Computed values

Task: estimate the rev-vdW-DF2 result for the band of the Hf-O stretch of O bonded to Hf and Ta (one mode per cell) at the reacting site after the step Ta-O-H* + HfCl4 → Ta-O-HfCl3* + HCl (earlier: TaCl5 binds at O-H and loses Cl as HCl, then H2O replaces the grafted group's Cl with OH, releasing HCl (four times)) on α-cristobalite SiO2(101) with 4.9 single silanols per nm² (1.6 nm² cell) (remark: the product may have lower forms).
Answer: average interatomic distance in the bonds that stretch 2.013 Å